Formula  Space group  System  Theory  Result
orthorhombic NiPdGeSi  #26  +2% biaxial strain in the (001) plane  DFT (PBE)  longest distance from Ni to its first shell of neighbours 2.463 Å; strain normal to the (001) plane -2.299 %
orthorhombic Ni5PdFeMn  #38  -1.5% biaxial strain in the (001) plane  DFT (PBE)  longest distance from Ni to its first shell of neighbours 2.671 Å; strain normal to the (001) plane 1.660 %
orthorhombic NiFeZnO4  #74  -1% biaxial strain in the (100) plane  DFT (PBE)  longest distance from Ni to its first shell of neighbours 2.076 Å; strain normal to the (100) plane 0.947 %
orthorhombic BiInNi2  #31  -  DFT (PBEsol)  longest distance from Ni to its first shell of neighbours 2.924 Å
Mn2CoNi  Pmmm  at 12 GPa  DFT (PBE)  longest distance from Ni to its first shell of neighbours 2.474 Å; change in volume -5.990 %
orthorhombic Ni3Pd  #65  -  DFT (PBE)  longest distance from Ni to its first shell of neighbours 2.620 Å
orthorhombic Ni9Fe2Mn  #65  -1% biaxial strain in the (001) plane  DFT (PBEsol)  longest distance from Ni to its first shell of neighbours 2.486 Å; strain normal to the (001) plane 1.140 %
orthorhombic NiCoSi2  #26  at 3 GPa  DFT (PBE)  longest distance from Ni to its first shell of neighbours 2.724 Å; change in volume -1.642 %